Calculated properties

Calculations on the aqueous species Pb(C6H4O7)(H2O)²⁻ (distorted seesaw, singlet, ligand bound by 1 alcohol O and 2 carboxyl O; ligand, in any protonation state: citrate) with ωB97M-V/SMD//B3LYP-D4 with no outer waters yield an intrinsic atomic orbital charge on Pb of 1.22 e, an intrinsic atomic orbital charge on the citrate ligand of -3.23 e, an intrinsic atomic orbital charge on the water ligand of 0.01 e and an intrinsic atomic orbital charge on the most positive H of 0.407 e.